First-principles data

crystal & symmetry & functional & remark & E_f [eV atom⁻¹] \\
\hline
SbBP2 & P-4m2, #115 & DFT (PBEsol) & - & 0.1 \\
Ta2ZrPbSe8 & Cm, #8 & AM05 & doubtful: it includes the strain energy of another functional's geometry & -0.6 \\